DFT results

CsKTeBr4I2 (space group I-4m2, tetragonal)
functional: GGA-PBEsol
remark: doubtful: the cell and its end members may not have kept one structure
E_mix (ref. Cs2TeBr4I2 and K2TeBr4I2, both I4/mmm): 1.891 meV per atom